Computed values

Sn4Cu3Au [P-3m1], neutral Cu vacancy (site 3 of 4), 48-atom host supercell, chemical potentials taken from the elemental phases by DFT (PBEsol) -> ΔEf 0.4 eV
La6CO5 [C2/m], neutral H interstitial, 36-atom cell, from the pure elements by DFT (PBEsol) -> ΔEf 0.0 eV
Pb7S4Se3 [C2/m], neutral S-on-Se antisite (site 1 of 2), 42-atom host supercell, chemical potentials taken from the elemental phases by HSE06 hybrid DFT -> ΔEf 0.1 eV
Pd2RuSc3 [P4/mmm], neutral Sc-on-Ru antisite, 24-atom host supercell, chemical potentials taken from the elemental phases by DFT (PBEsol) -> ΔEf 2.4 eV
BiSn5Y8 [I-4], neutral H interstitial defect, 28-atom host supercell, chemical potentials taken from the elemental phases by vdW-DF3-opt2 (remark: doubtful: it includes the strain energy of another functional's geometry) -> ΔEf -0.4 eV
Pd12CuSb3 [P4/mmm], neutral Cu-on-Sb antisite (site 1 of 2), 32-atom cell, from the pure elements by r2SCAN+SOC (remark: doubtful: it includes the strain energy of another functional's geometry) -> ΔEf 1.5 eV
Pd4CaSr2Sb3 [P-4m2], neutral Pd vacancy (site 2 of 3), 30-atom host supercell, chemical potentials taken from the elemental phases by r2SCAN meta-GGA -> ΔEf 0.9 eV
Bi3Sc2SbTe9 [P1], neutral Te vacancy (site 6 of 9), 30-atom host supercell, chemical potentials taken from the elemental phases by optB86b-vdW (remark: doubtful: it includes the strain energy of another functional's geometry) -> ΔEf 1.9 eV
In5CsS8 [C2/m], neutral In vacancy (site 2 of 3), 28-atom host supercell, chemical potentials taken from the elemental phases by DFT-LDA (remark: doubtful: it includes the strain energy of another functional's geometry) -> ΔEf 3.7 eV
AlIn5P6 [C2], neutral P self-interstitial, 36-atom host supercell, chemical potentials taken from the elemental phases by HSE06 hybrid DFT (remark: doubtful: it includes the strain energy of another functional's geometry) -> ΔEf 3.1 eV
PbFeSr2O6 [P2_1/c], neutral Fe-on-Pb antisite, 40-atom host supercell, chemical potentials taken from the elemental phases by r2SCAN+rVV10 (remark: not the ground state; doubtful: it includes the strain energy of another functional's geometry) -> ΔEf -1.6 eV
Ni3Pt13 [Amm2], neutral Pt vacancy (site 6 of 7), supercell of 32 atoms, under nickel-rich conditions by MACE-MPA-0 (machine-learned potential) -> ΔEf 1.1 eV
InFe4Ta [F-43m], neutral Fe-on-Ta antisite, 24-atom host supercell, chemical potentials taken from the elemental phases by DFT (PBEsol) -> ΔEf 1.5 eV
SnMn2S6 [C2/m], neutral Mn self-interstitial, 27-atom host supercell, chemical potentials taken from the elemental phases by MACE-MPA-0 (machine-learned potential) (remark: doubtful: it includes the strain energy of another functional's geometry) -> ΔEf -0.8 eV
Ni5Co6Ir [Cmmm], neutral Co vacancy (next to 4 Co, 1 Ir and 7 Ni), 36-atom host supercell, chemical potentials taken from the elemental phases by HSE06 hybrid DFT (remark: doubtful: it includes the strain energy of another functional's geometry) -> ΔEf 1.2 eV
CuAg7 [Cmmm], neutral Ag vacancy (next to 12 Ag), supercell of 32 atoms, under silver-rich conditions by PET-OMAD-S (machine-learned potential) -> ΔEf 0.9 eV
GaInScN3 [P3m1], neutral Sc vacancy (site 1 of 2), 36-atom host supercell, chemical potentials taken from the elemental phases by r2SCAN-L (remark: doubtful: it includes the strain energy of another functional's geometry) -> ΔEf 9.5 eV
Cu5Pt2Ge [Pbam], neutral Cu-on-Pt antisite, 32-atom host supercell, chemical potentials taken from the elemental phases by HSE06 hybrid DFT (remark: doubtful: it includes the strain energy of another functional's geometry) -> ΔEf 1.1 eV
Sr2MgIn7 [P-4m2], neutral Sr interstitial, 40-atom cell, from the pure elements by HSE06 hybrid DFT (remark: doubtful: it includes the strain energy of another functional's geometry) -> ΔEf 2.0 eV
Ga5ZnSc [P4/mmm], neutral Ga self-interstitial, 28-atom host supercell, chemical potentials taken from the elemental phases by SevenNet-l3i5 (machine-learned potential) -> ΔEf 0.3 eV
Al3In3P5Sb [Cm], neutral Al vacancy (next to 3 P and 1 Sb), 36-atom host supercell, chemical potentials taken from the elemental phases by DFT (PBEsol) -> ΔEf 2.8 eV
Sn3InLa3 [P-1], neutral La vacancy (8-fold site), 28-atom host supercell, chemical potentials taken from the elemental phases by DFT-LDA (remark: doubtful: it includes the strain energy of another functional's geometry) -> ΔEf 3.1 eV
ordered W0.5Mo0.5Pt [P4/mmm], neutral Pt vacancy, 32-atom host supercell, chemical potentials taken from the elemental phases by MACE-MPA-0 (machine-learned potential) -> ΔEf 2.8 eV
SrAuF4 [I4/mcm], neutral Sr vacancy, 24-atom cell, from the pure elements by DFT (PBEsol) -> ΔEf 7.9 eV
Zn2AuRu [P4/mmm], neutral Zn vacancy, 32-atom host supercell, chemical potentials taken from the elemental phases by HSE06 hybrid DFT (remark: doubtful: it includes the strain energy of another functional's geometry) -> ΔEf 2.6 eV
ThCr2Si2-type LaCo2Si2 [I4/mmm], neutral Co-on-Si antisite, 25-atom cell, from the pure elements by rMS-RPBEl (remark: doubtful: it includes the strain energy of another functional's geometry) -> ΔEf 2.5 eV
InPd14Mg [P4/mmm], neutral Pd vacancy (site 3 of 5), 32-atom host supercell, chemical potentials taken from the elemental phases by HSE06 hybrid DFT (remark: doubtful: it includes the strain energy of another functional's geometry) -> ΔEf 1.5 eV
RuTaB [Pmma], neutral Ta vacancy (11-fold site), 36-atom host supercell, chemical potentials taken from the elemental phases by r2SCAN meta-GGA -> ΔEf 3.5 eV
TaKS5 [P2_1/c], neutral K vacancy (9-fold site), 56-atom host supercell, chemical potentials taken from the elemental phases by TM (remark: doubtful: it includes the strain energy of another functional's geometry) -> ΔEf 3.7 eV
CuAg4 [I4/mmm], neutral Cu-on-Ag antisite (next to 8 Ag and 4 Cu), supercell of 25 atoms, under copper-rich conditions by DFT (PBEsol) -> ΔEf 0.3 eV
Ga9NAs8 [P31m], neutral As vacancy (site 3 of 3), 36-atom cell, from the pure elements by HSE06 hybrid DFT (remark: doubtful: it includes the strain energy of another functional's geometry) -> ΔEf 3.2 eV
Ga4YLa3 [P4/mmm], neutral Y vacancy, 32-atom host supercell, chemical potentials taken from the elemental phases by r2SCAN+SOC (remark: doubtful: it includes the strain energy of another functional's geometry) -> ΔEf 2.4 eV